DFT results

RPBE predicts that an unsaturated bond on a Ga atom bonded to three N atoms, close to the interface of SiO₂ on the polar faces of GaN (0.7 Å into the GaN from interface 1, the Ga face, (0001), of GaN against SiO2, total charge 0, reaction: Ga• + H2O → Ga-OH + H) (remark: one path at one site in one model; the released atom ends up bonded, not free; the end is hardly a minimum; the end differs between HSE06 and r2SCAN; not checked against measurements) has a reaction energy (final less initial state) of 1.58 eV.
DFT-HSE06 predicts that a regular C–C bond in the near-interface region of SiO₂-covered 4H-SiC polar surfaces (structural model 4) (1.1 Å into the 4H-SiC from interface 1, the Si face, (0001), of 4H-SiC against SiO2, total charge 0, reaction: C-C + HCl → C-Cl + H-C) (remark: one path at one site in one model; not checked against measurements) has a reaction energy (final less initial state) of 4.23 eV.
DFT-r2SCAN predicts that a Si dangling bond (backed by three Si, a centre of the Pb family) near the interface of Si₄O₅N₂/Si(001) (0.9 Å into the Si from interface 1, total charge +1, reaction: among the atoms of Si-H + H in a bond of the channel, a step that breaks Si-H and Si-H and forms Si-Si and H-H) (remark: one path at one site in one model; the end is hardly a minimum; the end differs between HSE06 and r2SCAN; a lower spin state wasn't relaxed; the same calculation in HSE06 missed its lab check) has a reaction energy (final less initial state) of 1.12 eV.
HISS gives a threefold-coordinated As with a dangling bond, bonded to one As, one Ga and one In, near the interface of Al₂O₃ on the As-terminated In₀.₅Ga₀.₅As(001) surface (1.4 Å into the In0.5Ga0.5As from interface 2, the lower As-terminated (001) face of In0.5Ga0.5As against Al2O3, total charge 0, reaction: As• + H2 → As-H + H) (remark: one path at one site in one model; the dangling bond's spin starts on another atom; the released atom ends up bonded, not free; the end is hardly a minimum; not checked against measurements) a reaction energy (final less initial state) of 0.46 eV.
HISS gives O vacancy in the vicinity of the a-InGaZn₄O₇/a-HfO₂ interface (0.9 Å into the amorphous InGaZn4O7 from interface 2, total charge 0, reaction: the O vacancy + H2 → 2 H on its cations) (remark: one path at one site in one model; an end point may not be fully relaxed; not checked against measurements) a reaction energy (final less initial state) of -0.55 eV.
DFT-HSE06 gives O vacancy in the vicinity of the a-InGaZnO₄/a-SiO₂ interface (0.7 Å into the amorphous InGaZnO4 from interface 2, total charge +1, reaction: H in the O vacancy → the vacancy + H on a nearby anion) (remark: one path at one site in one model; the reactants have a lower arrangement; the products have a lower arrangement; not checked against measurements) a reaction energy (final less initial state) of 0.33 eV.
DFT-HSE06 predicts that intact Al–O bond near the amorphous Al₂O₃/amorphous InGaZnO₄ interface (0.1 Å into the amorphous InGaZnO4 from interface 1, total charge 0, reaction: Al-O + H2 → Al-H + H-O) (remark: one path at one site in one model; the bonds that change differ from those named; not checked against measurements) has a reaction energy (final less initial state) of 1.58 eV.
DFT-r2SCAN predicts that an interface-adjacent O vacancy for o-Hf₀.₅Zr₀.₅O₂(100) on a-SiO₂ (0.6 Å into the amorphous SiO2 from interface 1, total charge 0, reaction: among the atoms of the O vacancy + H2, a step that breaks Zr-H, Hf-H and Si-H and forms Zr-H, Hf-H and Si-H) (remark: one path at one site in one model; not checked against measurements) has a reaction energy (final less initial state) of 0.00 eV.